Simulation summary

B3 Ni1 Sc1 [Cmcm, orthorhombic] was studied in r2SCAN meta-GGA, where its ⟨ε2^inter⟩ (800–2500 nm) equals 30.